K2TiN2 (#164)
functional: r2SCAN meta-GGA
a: 3.175 Å
cell length c: 10.59 Å
crystallographic density Dx: 2.768 g cm⁻³
avg. NN distance rNN: 2.309 Å
smallest first-neighbour distance of potassium: 2.597 Å
first-shell K bond distance (max.): 2.597 Å

Ni3Si (#225)
functional: DFT (PBEsol)
crystallographic density Dx: 8.072 g cm⁻³
avg. NN distance rNN: 2.389 Å
a: 5.518 Å
average Ni-site bond length (8 nearest neighbors): 2.389 Å
experimental value: Ni3Si (cubic, Pm-3m): density = 7.9 g/cm³

C4H10S (P1)
functional: MS-PBEl
directionally averaged hole effective mass (harmonic mean): 4.743 mₑ

HfNiGa2 (#63)
functional: GAM
remark: doubtful: it includes the strain energy of another functional's geometry
enthalpy of formation: -0.64 eV per atom

YZrSbO6 (#149)
functional: PBEsol+SOC
remark: doubtful
directionally averaged hole effective mass (harmonic mean): 2.680 mₑ

ZnK2CdF6 (#123), P = 3 GPa
functional: HSE06 hybrid DFT
average volume per atom: 15.0 Å³/atom

PbHgS2 (#123)
functional: DFT-LDA
N(E) within ~0.2 eV of EF: 0.349 states/eV per atom

FeNiAg2 (#99)
functional: PBEsol+DMFT
largest long-lived d-shell local moment in the paramagnetic state: 2.491 Bohr magnetons
max. instantaneous d moment: 2.707 Bohr magnetons

LiTbNiSn (#216)
functional: PBEsol+SOC
maximum local spin moment: 5.744 Bohr magnetons
largest single-atom μ_orb (magnitude): 1.692 Bohr magnetons

IrPtNi3Al5 (#99)
functional: r2SCAN+rVV10
N(E) within ~0.2 eV of EF: 0.327 states/eV per atom

β-Cr2N (P-31m)
functional: r2SCAN meta-GGA
a: 4.763 Å
cell length c: 4.383 Å
crystallographic density Dx: 6.826 g cm⁻³
avg. NN distance rNN: 1.914 Å
smallest first-neighbour distance of nitrogen: 1.908 Å
first-shell N bond distance (max.): 1.936 Å
experimental value: a = 4.818, c = 4.49 Å (hexagonal), density = 6.51 g/cm³ (hexagonal, theoretical density)

BaPtHgGa2 (#119)
functional: PET-OMat-S (machine-learned potential)
enthalpy of formation: -0.47 eV per atom